Simulation summary

TaWMo4 (Cmmm), under biaxial strain of -2% in the (010) plane
functional: r2SCAN meta-GGA
remark: without LO-TO splitting
ω_max(Γ): 286 cm⁻¹

InAl4As4Sb (Imm2)
functional: PET-MAD-S 1.6+D3(BJ) (machine-learned potential)
remark: without LO-TO splitting
ω_max(Γ): 380 cm⁻¹